DFT results

Crystal  Symmetry  expt.  Theory  Result
SrAg3  P6_3/mmc  -  DFT-r2SCAN  mass density 6.966 g/cm³; average nearest-neighbour interatomic distance 2.903 angstrom; lattice parameter a 4.721 angstrom; lattice parameter c 10.15 angstrom; minimum nearest-neighbour distance for Ag 2.804 angstrom
anatase-type tin dioxide  -  SnO2 (cassiterite, P42/mnm): density 6.95 g/cm³ (single crystal)  DFT-PBEsol  mass density 6.050 g/cm³; average nearest-neighbour interatomic distance 2.065 angstrom; lattice parameter a 4.015 angstrom; lattice parameter c 10.26 angstrom; average distance from the Sn site to its 6 nearest neighbors 2.071 angstrom
silver gallium selenide  Cm  AgGaSe2 (chalcopyrite, I-42d): density 5.84 g/cm³ (X-ray)  DFT-PBEsol  mass density 5.585 g/cm³; average nearest-neighbour interatomic distance 2.438 angstrom
W2Au  C2/m  -  DFT-r2SCAN  mass density 19.03 g/cm³; average nearest-neighbour interatomic distance 2.688 angstrom; lattice parameter a 10.29 angstrom; lattice parameter b 3.312 angstrom; lattice parameter c 6.047 angstrom; lattice parameter β (conventional cell) 106.9 degrees